Simulation summary

Crystal; System; Method; Remark; Result
CH3CHO adsorbed on the Ni/Si-terminated NiSi(111) surface; -; RPBE//rev-vdW-DF2; the same calculation in rev-vdW-DF2 missed its lab check; "adsorption energy (negative if bound) -1.24 eV; formation energy (against CH4(g), H2O(g) and H2(g)) 1.46 eV"
Cl2 adsorbate on a substrate-free MoS2 monolayer; coverage 0.72 × 10¹⁴ cm⁻², molecular state; r²SCAN+rVV10; not checked against measurements; adsorption energy (negative if bound) -0.26 eV
BiMe3 adsorbed on hydroxylated α-Al2O3(0001), with 15.3 bridging OH per nm²; coverage 0.73 × 10¹⁴ cm⁻², molecular state; ωB97M-V//r²SCAN+rVV10; not checked against measurements; adsorption energy (negative if bound) -0.55 eV
F-precovered Mo(110) (7.1 F per nm²) with adsorbed SiH4; 1.12 nm² surface supercell; rev-vdW-DF2; "this method missed its lab check on clean surfaces; the layer rearranges into a higher form than its reference, and a lower one may exist; an adsorbed state may be short-lived; it may split as it lands"; "adsorption energy (negative if bound) -1.80 eV; change in adsorption energy from the clean surface (positive if weaker) 0.65 eV"
atomic iodine adsorbed on CoSi(100) exposing both Co and Si atoms; -; RPBE//rev-vdW-DF2; the same calculation in rev-vdW-DF2 missed its lab check; "adsorption energy (negative if bound) -2.19 eV; formation energy (against HI(g) and H2(g)) -1.15 eV"
Rh(CH2CHCH2)(CO)2 adsorbed on the Al/Rh-terminated RhAl(110) surface; -; RPBE//rev-vdW-DF2; the same calculation in rev-vdW-DF2 missed its lab check; "adsorption energy (negative if bound) -1.47 eV; formation energy (against Rh(s), CH4(g), H2O(g) and H2(g)) 6.25 eV"
HfCl4 adsorbed on hydroxylated hexagonal La2O3(0001) with 10.0 OH per nm²; coverage 0.83 × 10¹⁴ cm⁻², molecular state; HSE06-D3//r²SCAN+rVV10; "not checked against measurements; one of several forms of this termination; the surface is metastable, as it has a lower form; a bond of the surface opens"; adsorption energy (negative if bound) -4.26 eV
SiCl3 on clean Cu(111); coverage 1.14 × 10¹⁴ cm⁻², molecular state; rev-vdW-DF2; the same calculation in r2SCAN+rVV10 missed its lab check; adsorption energy (negative if bound) -2.27 eV
atomic H adsorbed on GaAs(110), with one OH on each top Ga and one H on each top As; areal density of adsorbates: 0.74 nm⁻²; r²SCAN+rVV10; "not checked against measurements; the surface is metastable, as it has a lower form; at best metastable, as a reacted form is lower in r2SCAN+rVV10; a bond of the surface opens"; "adsorption energy (negative if bound) -0.79 eV; adsorption energy (against half a free H2 molecule) 1.55 eV"
MgCp2 adsorbed on bare rutile TiO2(110); coverage 0.87 × 10¹⁴ cm⁻², molecular state; RPBE-D3//r²SCAN+rVV10; "not checked against measurements; partly dissociated, with a bond stretched by over 18%; depends on the slab's thickness"; adsorption energy (negative if bound) -1.61 eV
Cu(acac)2 adsorbed on Al-terminated θ-CuAl2(001); acac: acetylacetonate; r²SCAN+rVV10//rev-vdW-DF2; "the same calculation in rev-vdW-DF2 missed its lab check; a bond is so stretched that an adsorbate may be little more than its pieces"; "adsorption energy (negative if bound) -4.50 eV; formation energy (against Cu(s), CH4(g), H2O(g) and H2(g)) 8.58 eV"
PhEt adsorbed on α-cristobalite SiO2(101) with 4.9 single silanols per nm²; coverage 0.61 × 10¹⁴ cm⁻², molecular state; r²SCAN+rVV10; this method missed its lab check; adsorption energy (negative if bound) -0.69 eV
iPr-dad adsorbed on Ni-terminated δ-Ni2Si(100) (axes b < a < c); iPr-dad: 1,4-diisopropyl-1,4-diazabutadiene; r²SCAN+rVV10//rev-vdW-DF2; the same calculation in rev-vdW-DF2 missed its lab check; "adsorption energy (negative if bound) -3.12 eV; formation energy (against CH4(g), NH3(g) and H2(g)) 6.28 eV"
Si-terminated TiSi(210) (lattice constants b < c < a) with adsorbed CH3CH2CH2CH3; -; rev-vdW-DF2; this method missed its lab check; "adsorption energy (negative if bound) -0.49 eV; formation energy (against CH4(g) and H2(g)) 1.46 eV"
Si-terminated HfSi(210) (lattice constants b < c < a) with adsorbed SiH2Br2; -; RPBE//rev-vdW-DF2; "the same calculation in rev-vdW-DF2 missed its lab check; some starts fell apart, so it may be short-lived"; "adsorption energy (negative if bound) -0.88 eV; formation energy (against HBr(g), SiH4(g) and H2(g)) -2.26 eV"
adsorbed CF4 on fluorinated monoclinic-phase HfO2(001) with a bridging F density of 7.6 nm⁻²; coverage 0.95 × 10¹⁴ cm⁻², molecular state; r²SCAN+rVV10; "not checked against measurements; one of several forms of this termination; the surface is metastable, as it has a lower form"; adsorption energy (negative if bound) -0.42 eV